DFT results

| Crystal | Case | Theory | Remark | Interatomic distance from Mg averaged over its first nearest neighbors (1NN) [Å] | Length of the shortest bond to magnesium [Å] | Longest bond distance from Mg to its first coordination shell [Å] | Mg off-center displacement [Å] | Mean undoped-host bond length at the substitution site [Å] | Mean lattice strain Δa/a on cell relaxation [%] |
|---|---|---|---|---|---|---|---|---|---|
| 7.6×10²⁰ cm⁻³ Mg-doped SiC (polytype 3C, F-43m, C-site dopant fraction 1.56%) | ordered neutral dopants, r2SCAN lattice parameters of the pristine host, site symmetry 3m | DFT-r2SCAN | not checked against measurements; another form is close in energy, and other methods may prefer it | 2.270 | 2.103 | 2.776 | 1.37 | 1.887 | 0.290 |